First-principles data

bare Co(0001), surface Co atom (bonded to 9 Co, and to Si and Cl of the adsorbate; 0.2 Å above the adsorbate-free surface's top heavy atom; one of 3 alike) beside reacted Si2Cl6 (split into Cl3Si2 (on Co) and 3 × Cl (on Co)), coverage 1.19 per nm²
functional: r²SCAN ΔSCF on r²SCAN+rVV10 geometries
remark: its lab check passed, but had no case like this; other products may be lower; about the mean of a spin-split line
binding energy offset of the cobalt 2p3/2 photoemission peak from the substrate's own peak: -0.16 eV
initial-state component of the Co 2p3/2 binding energy shift with respect to the substrate line: -0.20 eV
relaxation contribution to the Co 2p3/2 chemical shift with respect to the substrate peak: 0.04 eV

clean Si-Co-Si trilayer-terminated CoSi2(111), surface Co atom (bonded to 7 Si, and to Zr of the adsorbate; 0.6 Å below the adsorbate-free surface's top heavy atom; one of 3 alike) beside reacted ZrCl4 (split into Cl3Zr (on Co and Si) and Cl (on Co and Si)), coverage 0.91 per nm²
functional: PBEsol ΔSCF on r²SCAN+rVV10 geometries
remark: its lab check passed, but had no case like this; other products may be lower
binding energy offset of the cobalt 2p3/2 photoemission peak from the substrate's own peak: -0.13 eV